Relaxed structures from a DFT study of Fe on Al's site at the As core of the 30° Shockley partial in AlAs (F-43m)

They can include metastable forms and reference structures, such as a clean host or a free molecule. Learned potentials proposed many of the starting structures, and made any amorphous part.

The defect in the dipole's cell (Al287As288Fe, charge -2, net moment 5 μB), relaxed in r2SCAN:
576
Lattice="21.4726 -19.6914 0.9582 20.3661 19.6914 -0.876 0 0 16.0645" pbc="T T T"
As 12.513 9.407 -0.382
Al 14.849 10.22 -0.257
Al 28.777 10.242 -0.31
As 17.219 6.134 -0.212
As 24.192 6.132 -0.177
Al 19.542 6.948 -0.177
Al 26.504 6.949 -0.231
As 19.518 9.407 -0.187
As 26.472 9.403 -0.231
Al 21.84 10.225 -0.179
As 14.876 12.686 -0.229
Al 17.209 13.503 -0.151
Al 24.163 13.507 -0.166
Al 24.262 3.676 -0.123
As 21.844 12.683 -0.14
As 17.267 15.963 -0.059
As 24.191 15.963 -0.083
Al 19.599 16.8 -0.032
Al 13.015 -2.921 0.245
Al 26.907 -2.865 0.219
As 29.344 -6.956 0.38
As 31.694 -3.6 0.368
Al 10.757 -6.313 0.455
Al 31.673 -6.087 0.471
As 10.786 -3.911 0.451
As 8.409 -7.012 0.602
Al 6.136 -2.882 0.735
Al 34.049 -2.822 0.828
As 6.243 -0.433 1.008
Al 3.979 0.415 1.012
As 41.234 -0.428 1.079
Al 38.951 0.411 1.137
As 34.215 -0.377 1.229
As 4.242 2.873 1.227
Al 6.621 3.623 1.322
As 6.665 6.107 1.394
Al 34.546 3.748 1.483
As 34.588 6.196 1.524
Al 9.006 6.915 1.548
As 32.237 3.02 1.637
Al 11.347 10.257 1.603
As 9.597 -0.636 1.734
As 11.438 2.794 1.657
As 13.708 6.127 1.699
Al 29.958 7.008 1.659
As 29.945 9.448 1.678
Al 13.756 3.66 1.77
Al 27.725 3.682 1.828
As 20.714 6.133 1.838
As 27.666 6.141 1.771
Al 16.037 6.945 1.783
Al 23.03 6.95 1.831
As 16.024 9.408 1.763
As 23 9.406 1.824
Al 18.352 10.224 1.82
Al 25.317 10.225 1.785
As 25.313 12.678 1.822
As 30.082 -0.431 1.917
As 18.466 2.86 1.879
As 25.422 2.857 1.892
Al 20.779 3.676 1.895
As 18.366 12.684 1.858
Al 20.691 13.507 1.877
Al 23.055 16.803 1.944
As 16.342 -0.423 2.042
As 23.259 -0.423 2.039
Al 11.8 0.355 1.976
Al 18.628 0.406 2.024
Al 25.563 0.401 2.003
As 20.734 15.965 1.965
As 18.75 -16.817 2.214
Al 21.068 -15.987 2.18
Al 21.142 -6.15 2.248
As 21.085 -3.693 2.177
Al 16.449 -2.878 2.183
Al 23.399 -2.878 2.179
As 21.142 -13.525 2.251
Al 16.53 -12.691 2.312
Al 23.468 -12.707 2.263
As 16.534 -10.237 2.336
As 23.492 -10.245 2.283
Al 18.848 -9.422 2.286
Al 25.823 -9.437 2.331
As 18.827 -6.966 2.267
As 25.814 -6.974 2.295
Al 14.195 -6.174 2.328
As 14.163 -3.722 2.262
As 28.099 -3.692 2.267
Al 30.422 -2.833 2.304
Al 32.214 0.667 2.303
Al 28.143 -6.152 2.364
Al 9.602 -3.017 2.397
As 30.498 -10.29 2.463
Al 11.91 -9.478 2.452
As 11.909 -7.048 2.465
As 32.841 -6.952 2.51
Al 7.258 -6.186 2.628
Al 35.185 -6.164 2.728
As 7.273 -3.744 2.699
As 35.24 -3.702 2.818
Al 37.595 -2.89 2.918
As 2.788 -0.424 2.974
Fe 7.636 0.321 3.009
Al 0.518 0.42 3.031
As 37.812 -0.435 3.131
Al 35.514 0.368 3.226
As 7.839 2.77 3.331
As 35.663 2.85 3.45
Al 10.2 3.578 3.615
As 10.188 6.072 3.582
Al 33.433 7.011 3.551
As 12.517 9.415 3.635
Al 31.146 3.829 3.677
As 31.105 6.262 3.667
Al 12.514 6.935 3.685
Al 28.784 10.252 3.702
As 14.96 2.858 3.814
As 28.891 2.861 3.825
As 17.22 6.136 3.805
As 24.194 6.135 3.838
Al 19.543 6.949 3.841
Al 26.505 6.961 3.783
As 19.521 9.408 3.829
As 26.476 9.415 3.784
Al 14.851 10.231 3.76
Al 21.843 10.227 3.837
As 14.873 12.698 3.79
Al 24.168 13.512 3.843
As 21.948 2.856 3.915
Al 17.279 3.676 3.869
Al 24.255 3.677 3.892
As 21.849 12.685 3.874
Al 17.209 13.509 3.87
As 24.204 15.967 3.919
As 26.694 -0.423 4.043
Al 15.149 0.402 4.018
Al 22.082 0.4 4.032
Al 28.996 0.382 3.962
As 17.264 15.969 3.968
Al 19.599 16.804 3.991
As 12.873 -0.44 4.059
As 19.779 -0.417 4.052
As 22.217 -16.81 4.179
Al 17.599 -15.997 4.238
Al 24.557 -15.987 4.193
As 17.602 -3.691 4.206
As 24.58 -3.699 4.209
Al 19.907 -2.873 4.173
Al 26.901 -2.871 4.243
As 17.671 -13.532 4.304
As 24.629 -13.524 4.27
Al 19.987 -12.709 4.268
Al 26.973 -12.73 4.342
As 27.001 -10.256 4.349
As 20.006 -10.247 4.291
Al 22.326 -9.43 4.289
As 15.35 -6.966 4.341
As 22.312 -6.97 4.264
Al 24.635 -6.157 4.289
Al 17.658 -6.147 4.274
Al 12.982 -2.894 4.251
Al 15.373 -9.419 4.353
Al 29.336 -9.436 4.448
As 29.348 -6.955 4.395
As 10.716 -3.771 4.433
As 31.707 -3.593 4.38
As 13.065 -10.237 4.46
Al 10.733 -6.204 4.457
Al 31.677 -6.085 4.485
As 8.413 -6.998 4.612
Al 6.148 -2.864 4.739
Al 34.085 -2.855 4.832
As 6.217 -0.405 4.887
Al 32.281 0.667 4.892
Al 3.961 0.43 4.971
As 41.22 -0.423 5.12
Al 38.924 0.407 5.18
As 4.255 2.882 5.231
As 34.415 -0.447 5.267
Al 6.638 3.646 5.312
As 6.667 6.124 5.395
Al 34.568 3.754 5.48
As 34.597 6.201 5.533
Al 9.011 6.92 5.56
Al 11.349 10.259 5.621
As 9.415 -0.537 5.708
As 11.434 2.812 5.681
As 32.28 2.998 5.656
As 13.708 6.132 5.718
Al 29.954 7.031 5.692
As 29.94 9.473 5.704
Al 13.75 3.664 5.793
Al 27.717 3.692 5.817
As 27.664 6.153 5.785
Al 16.037 6.948 5.799
Al 23.03 6.95 5.847
As 16.027 9.411 5.778
As 23.002 9.408 5.841
Al 18.356 10.226 5.835
Al 25.317 10.23 5.802
As 25.311 12.683 5.838
As 18.46 2.86 5.899
As 25.416 2.861 5.904
Al 20.776 3.674 5.914
As 20.713 6.132 5.856
As 18.376 12.686 5.872
Al 20.701 13.511 5.892
As 30.277 -0.366 5.961
Al 11.619 0.359 6.016
Al 18.591 0.404 6.041
Al 25.531 0.403 6.029
As 20.757 15.97 5.977
Al 23.084 16.81 5.955
As 16.286 -0.413 6.066
As 23.237 -0.426 6.056
As 18.744 -16.82 6.231
Al 21.066 -15.99 6.197
As 21.08 -3.695 6.192
Al 16.418 -2.868 6.201
Al 23.394 -2.879 6.196
As 21.143 -13.527 6.268
Al 16.536 -12.686 6.325
Al 23.47 -12.708 6.28
As 16.537 -10.233 6.35
As 23.497 -10.244 6.299
Al 18.849 -9.42 6.302
Al 25.828 -9.431 6.344
As 18.826 -6.965 6.281
As 25.825 -6.966 6.309
Al 21.14 -6.151 6.264
Al 14.174 -6.143 6.347
As 14.121 -3.69 6.284
As 28.126 -3.671 6.28
Al 30.454 -2.797 6.317
Al 28.155 -6.138 6.378
Al 9.534 -2.855 6.41
As 30.501 -10.286 6.479
Al 11.891 -9.411 6.473
As 11.867 -6.96 6.486
As 32.84 -6.95 6.528
Al 7.254 -6.176 6.636
As 7.262 -3.738 6.706
Al 35.183 -6.162 6.755
As 35.229 -3.7 6.86
Al 37.582 -2.882 6.944
Al 7.512 0.379 6.889
As 2.857 -0.418 6.991
Al 0.57 0.416 7.047
As 37.763 -0.423 7.184
Al 35.466 0.431 7.308
As 7.809 2.822 7.335
As 35.664 2.89 7.475
Al 10.183 3.585 7.625
As 10.182 6.077 7.602
Al 33.43 7.006 7.555
Al 31.123 3.764 7.667
As 31.115 6.214 7.67
Al 12.51 6.933 7.704
As 12.517 9.414 7.653
Al 28.78 10.277 7.722
As 14.947 2.857 7.836
As 28.856 2.885 7.83
As 17.216 6.134 7.823
Al 26.506 6.962 7.802
As 19.522 9.409 7.846
As 26.478 9.42 7.801
Al 14.853 10.225 7.777
As 14.881 12.69 7.805
Al 29.029 0.434 7.912
As 21.951 2.857 7.933
Al 17.269 3.672 7.889
Al 24.26 3.68 7.909
As 24.194 6.138 7.856
Al 19.54 6.949 7.857
Al 21.844 10.231 7.853
As 21.855 12.69 7.892
Al 17.215 13.506 7.882
Al 24.175 13.519 7.864
As 24.219 15.977 7.944
As 26.729 -0.414 8.027
Al 15.07 0.4 8.05
Al 22.073 0.4 8.048
As 17.278 15.966 7.975
Al 19.614 16.801 8.001
As 12.76 -0.419 8.104
As 19.771 -0.419 8.057
As 22.227 -16.812 8.19
Al 24.566 -15.99 8.201
As 17.592 -3.692 8.213
As 24.588 -3.694 8.22
Al 19.898 -2.875 8.184
Al 17.608 -15.99 8.259
As 17.675 -13.527 8.32
As 24.634 -13.526 8.285
Al 19.991 -12.707 8.285
Al 26.974 -12.723 8.349
As 20.01 -10.245 8.305
Al 22.33 -9.428 8.304
As 15.343 -6.966 8.346
As 22.316 -6.968 8.277
Al 24.64 -6.154 8.302
Al 17.652 -6.147 8.284
Al 12.931 -2.866 8.283
Al 26.91 -2.864 8.251
As 27.001 -10.252 8.362
Al 15.369 -9.418 8.363
As 29.346 -6.955 8.412
As 31.695 -3.6 8.401
As 13.057 -10.234 8.455
Al 29.336 -9.435 8.463
Al 10.692 -6.1 8.494
Al 31.675 -6.086 8.504
As 10.626 -3.637 8.489
As 8.401 -6.971 8.633
Al 6.176 -2.878 8.761
Al 34.05 -2.823 8.861
As 6.359 -0.421 8.92
Al 4.064 0.414 8.996
As 41.257 -0.427 9.121
Al 38.968 0.409 9.175
As 4.255 2.877 9.246
As 34.213 -0.379 9.264
Al 6.614 3.676 9.32
As 6.662 6.146 9.408
Al 34.547 3.748 9.51
As 34.59 6.196 9.542
Al 9.009 6.927 9.579
Al 11.35 10.261 9.638
As 11.405 2.794 9.697
As 32.238 3.02 9.667
As 13.7 6.12 9.738
Al 29.958 7.021 9.688
As 29.941 9.465 9.707
Al 13.73 3.648 9.813
As 27.668 6.148 9.802
Al 16.03 6.941 9.817
As 16.024 9.407 9.796
Al 25.317 10.233 9.819
As 30.082 -0.432 9.948
As 18.458 2.858 9.913
As 25.424 2.859 9.922
Al 20.773 3.674 9.928
Al 27.726 3.687 9.858
As 20.712 6.132 9.871
Al 23.028 6.952 9.863
As 23.002 9.409 9.857
Al 18.353 10.225 9.852
As 18.373 12.687 9.891
As 25.314 12.687 9.86
Al 20.7 13.512 9.909
Al 18.59 0.402 10.043
Al 25.563 0.402 10.03
As 20.756 15.972 9.998
Al 23.084 16.811 9.976
As 16.289 -0.419 10.058
As 23.26 -0.424 10.059
Al 11.589 0.35 10.15
As 18.758 -16.819 10.245
Al 21.077 -15.991 10.211
As 21.084 -3.694 10.2
Al 16.412 -2.873 10.209
Al 23.399 -2.879 10.207
As 21.147 -13.529 10.284
Al 16.532 -12.691 10.339
Al 23.473 -12.709 10.295
As 23.496 -10.247 10.316
Al 18.849 -9.423 10.314
As 18.827 -6.966 10.289
As 25.816 -6.974 10.326
Al 21.142 -6.151 10.276
As 14.114 -3.699 10.284
As 28.101 -3.692 10.299
Al 30.423 -2.833 10.336
Al 32.213 0.668 10.334
As 16.537 -10.237 10.358
Al 25.825 -9.437 10.36
Al 28.145 -6.152 10.396
Al 14.173 -6.149 10.355
As 30.501 -10.28 10.496
Al 11.889 -9.414 10.467
As 11.864 -6.963 10.471
As 32.844 -6.948 10.544
Al 9.561 -2.846 10.619
Al 7.258 -6.169 10.669
Al 35.188 -6.162 10.761
As 7.272 -3.729 10.75
As 35.244 -3.7 10.851
Al 37.599 -2.89 10.949
As 2.877 -0.415 10.994
Al 7.492 0.404 10.985
Al 0.58 0.413 11.058
As 37.816 -0.435 11.162
As 9.652 -0.527 11.264
Al 35.516 0.369 11.256
As 7.771 2.855 11.341
As 35.666 2.852 11.478
Al 10.156 3.574 11.637
As 10.176 6.07 11.62
Al 33.433 7.008 11.562
Al 31.145 3.828 11.706
As 31.105 6.261 11.693
Al 12.504 6.927 11.721
As 12.515 9.41 11.67
Al 28.783 10.25 11.737
As 14.954 2.843 11.85
As 17.216 6.132 11.838
Al 26.505 6.96 11.815
As 26.475 9.414 11.816
Al 14.849 10.227 11.793
As 14.874 12.696 11.823
As 21.95 2.855 11.944
As 28.89 2.86 11.854
Al 17.271 3.672 11.904
Al 24.256 3.676 11.922
As 24.194 6.134 11.869
Al 19.539 6.947 11.873
As 19.519 9.406 11.861
Al 21.841 10.228 11.869
As 21.85 12.686 11.909
Al 17.209 13.509 11.901
Al 24.169 13.513 11.882
Al 22.086 0.399 12.05
Al 28.995 0.382 11.992
As 17.268 15.97 11.999
As 24.207 15.971 11.968
Al 19.604 16.804 12.019
As 12.899 -0.446 12.149
As 19.787 -0.42 12.055
As 26.693 -0.424 12.071
Al 15.169 0.388 12.087
As 22.228 -16.814 12.209
Al 24.565 -15.994 12.22
As 17.602 -3.696 12.215
As 24.58 -3.701 12.238
Al 19.906 -2.875 12.193
Al 17.603 -15.998 12.267
As 17.673 -13.533 12.332
As 24.634 -13.528 12.302
Al 19.989 -12.71 12.298
As 20.007 -10.248 12.32
Al 22.328 -9.431 12.32
As 15.351 -6.973 12.349
As 22.312 -6.971 12.293
Al 17.658 -6.15 12.293
Al 24.636 -6.159 12.32
Al 12.979 -2.895 12.318
Al 26.9 -2.871 12.274
Al 26.972 -12.72 12.37
As 13.065 -10.24 12.449
As 27 -10.249 12.382
Al 15.374 -9.424 12.372
As 29.348 -6.952 12.428
As 31.707 -3.592 12.412
Al 29.337 -9.432 12.482
Al 10.734 -6.212 12.534
Al 31.678 -6.083 12.518
As 10.712 -3.784 12.561
As 8.411 -7 12.652
Al 6.157 -2.876 12.786
Al 34.085 -2.854 12.863
Al 32.278 0.668 12.923
As 6.28 -0.414 12.971
Al 4.008 0.417 13.042
As 41.239 -0.422 13.134
Al 38.937 0.408 13.203
As 34.413 -0.445 13.296
As 4.243 2.878 13.273
Al 6.603 3.675 13.345
As 6.658 6.143 13.433
Al 34.568 3.754 13.506
As 34.595 6.2 13.552
Al 9.006 6.923 13.596
As 11.388 2.757 13.706
As 32.279 2.999 13.686
Al 29.952 7.016 13.721
As 29.942 9.454 13.733
Al 11.347 10.259 13.653
Al 13.725 3.623 13.822
Al 27.716 3.686 13.847
As 13.692 6.101 13.751
As 27.661 6.145 13.815
Al 16.024 6.932 13.831
As 16.019 9.399 13.81
Al 25.313 10.22 13.836
As 18.47 2.86 13.926
As 25.415 2.857 13.934
Al 20.782 3.676 13.944
As 20.714 6.133 13.886
Al 23.03 6.948 13.878
As 22.998 9.403 13.873
Al 18.349 10.219 13.867
As 18.369 12.68 13.904
As 25.304 12.671 13.876
Al 20.694 13.507 13.925
As 30.274 -0.366 13.992
As 20.745 15.966 14.011
Al 23.068 16.807 13.994
As 16.378 -0.43 14.08
As 23.236 -0.427 14.082
Al 11.601 0.308 14.116
Al 18.652 0.406 14.064
Al 25.531 0.4 14.058
Al 21.071 -15.992 14.228
As 21.079 -3.695 14.216
Al 16.453 -2.885 14.227
Al 23.393 -2.88 14.224
As 18.748 -16.819 14.263
As 21.144 -13.528 14.3
Al 23.472 -12.71 14.311
As 23.496 -10.246 14.332
Al 18.848 -9.422 14.33
As 18.825 -6.966 14.305
As 25.824 -6.968 14.344
Al 21.139 -6.151 14.292
As 14.168 -3.732 14.301
As 28.124 -3.671 14.313
Al 30.452 -2.797 14.349
Al 16.535 -12.688 14.352
As 16.536 -10.235 14.374
Al 25.828 -9.435 14.381
Al 14.2 -6.18 14.373
Al 28.153 -6.138 14.412
As 30.499 -10.284 14.514
Al 11.91 -9.484 14.486
As 11.915 -7.058 14.49
As 32.839 -6.95 14.56
Al 9.568 -3.033 14.624
Al 7.25 -6.207 14.679
Al 35.182 -6.162 14.785
As 7.244 -3.768 14.765
As 35.228 -3.7 14.89
Al 37.58 -2.881 14.972
As 2.844 -0.421 15.03
Al 0.56 0.416 15.076
Al 7.354 0.393 15.059
As 9.548 -0.636 15.23
As 37.762 -0.421 15.204
Al 35.464 0.435 15.335
As 7.777 2.83 15.361
As 35.661 2.895 15.506
As 10.175 6.061 15.633
Al 33.436 6.982 15.587
Al 10.171 3.564 15.656
Al 31.121 3.757 15.7
As 31.114 6.205 15.702
Al 12.504 6.924 15.733
Al 29.026 0.431 15.945
As 14.965 2.847 15.86
As 28.854 2.881 15.862
Al 17.28 3.675 15.914
As 21.954 2.855 15.964
As 12.969 -0.467 16.071
As 19.796 -0.42 16.097
As 26.724 -0.415 16.061
Al 15.218 0.396 16.062
Al 22.09 0.399 16.084
As 22.221 -16.812 16.227
Al 24.559 -15.991 16.244
As 17.614 -3.701 16.246
Al 19.915 -2.876 16.218
Al 17.606 -15.988 16.289
As 24.63 -13.527 16.321
Al 19.988 -12.705 16.315
As 20.005 -10.243 16.337
Al 22.327 -9.427 16.336
As 22.312 -6.967 16.309
Al 17.664 -6.155 16.318
Al 24.637 -6.154 16.335
As 24.584 -3.694 16.253
As 17.671 -13.524 16.352
Al 26.973 -12.734 16.399
As 27 -10.26 16.403
Al 15.375 -9.435 16.396
As 15.359 -6.984 16.38
As 13.069 -10.268 16.488
Al 29.334 -9.436 16.498
